Crystal, Case, Method, Remark, "Change in work function on coating (the step in the vacuum level, with no band bending) [eV]"
clean GaN(10-10), "ordered monolayer of the amine C10H6F17N (R-NH2 → RNH2*, R = 1H,1H,2H,2H-perfluorodecyl), Γ = 2.43 molecules nm⁻², 2/cell", optB88-vdW on rev-vdW-DF2 geometries, "this kind of calculation missed its lab check; such changes were mostly too negative; protons moved, so the layer isn't quite the equation's product", 0.11